First-principles data

tetragonal Mg$_2$YPd$_2$ (I4/mmm) by DFT (r2SCAN) => lowest q = 0 optical phonon frequency ν$_{opt}$ (minus sign if imaginary) 90.55 cm^-1
RbCsAuBi (Ama2) by DFT (PBEsol) => lowest q = 0 optical phonon frequency ν$_{opt}$ (minus sign if imaginary) 25.08 cm^-1
triclinic CaAgI$_5$Br (P1) by hybrid DFT (HSE06) => lowest q = 0 optical phonon frequency ν$_{opt}$ (minus sign if imaginary) 24.72 cm^-1
tetragonal NaCa$_2$BiO (P4/mmm) by PET-OMAD-S+D3(BJ) (machine-learned potential) => lowest q = 0 optical phonon frequency ν$_{opt}$ (minus sign if imaginary) 117.3 cm^-1, isotropic average of the lattice thermal conductivity tensor at 300 K 4.401 W/m-K, in-plane (⊥ c) lattice thermal conductivity at 300 K 4.616 W/m-K, phonon thermal conductivity along the c-axis at 300 K 3.971 W/m-K, mean κ$_{lat}$ of the monoisotopic crystal at T = 300 K 4.439 W/m-K